Within r2SCAN, V2Ir3Si in P4/mmm, No. 123 is found to have an atomic volume of 13.4 A^3/atom. Within PBEsol, WTi3C4 in I4/mmm, No. 139 is found to have a phonon-limited basal-plane resistivity at room temperature of 18.52 μΩ·cm, a ρc (phonon-limited, 300 K) of 27.04 μΩ·cm, an EPC constant λ of 0.496 and a mean free path of electrons at room temperature of 6.166 nm.